Computed values

1. SiO2 with an underlying Si3N4 layer, Si atom (bonded to 4 O at 1.66 to 1.79 Å and 1 N at 1.71 Å; bonded to the added O; 0.2 Å into the amorphous SiO2 from the interface) at interstitial O (charge -2; 0.8 Å into the amorphous SiO2 from the interface) in a stack: HSE06 ΔSCF (remark: atoms' shifts narrowly missed their lab check; one small model of the interface; atoms move off their sites; the frozen core made Si's shifts 12% too large in test molecules; includes this model's interface dipole) core-level shift (CLS) of Si 2p from its mean binding energy inside the pristine (defect-free) amorphous Si3N4 -1.40 eV
2. amorphous In-Zn-O with In:Zn = 1:2, In atom (with a share of the trapped electrons; neighbours O at 2.11, 2.25 and 2.30 Å; nearest metal Zn at 2.88 Å; 2.44 Å from the defect) at interstitial H (charge -1; as a hydroxyl; nearest metals Zn at 2.3 Å, In at 2.4 Å, Zn at 2.5 Å, Zn at 2.6 Å and In at 3.1 Å): r2SCAN (remark: not checked against measurements; a learned potential made the glass; it may ionize in a larger cell; metals trap two of the electrons, and in HSE06 such forms are almost never as stable as charge +1; includes a lasting rearrangement of the glass; without the cell's charged background, about 0.2 eV higher per unit of positive charge; with the core hole its sign may differ) initial-state contribution to the In 1s binding energy shift from the average over In atoms in the defect-free film 0.37 eV, In 1s binding energy shift without final-state effects, relative to the same atom in the absence of the defect 0.21 eV
3. amorphous oxide with a metal composition of In:Ga:Zn = 10:1:1, O atom (bonded to 2 In and 1 Ga; 1.72 Å from the defect) at interstitial H (charge -1; as a hydroxyl; nearest metals Ga at 2.4 Å, In at 2.6 Å, In at 2.7 Å, In at 2.7 Å and In at 3.2 Å): LAK on r²SCAN geometries (remark: such values missed their lab check; a learned potential made the glass; metals trap two of the electrons, and in HSE06 such forms are almost never as stable as charge +1; includes a lasting rearrangement of the glass) oxygen-17 quadrupolar coupling C_Q 4.02 MHz
4. hafnon (HfSiO4), V_O-F_O associate, charge -1, atom: O with 1 Si at 1.75 Å and 2 Hf at 2.10 to 2.21 Å, 4.8 Å from the defect: r²SCAN ΔSCF (remark: such values missed their lab check; less sure, as charge may have moved towards the hole) O 1s XPS chemical shift relative to the defect-free host -1.15 eV, final-state relaxation contribution to the O 1s BE shift from the perfect-lattice value -0.29 eV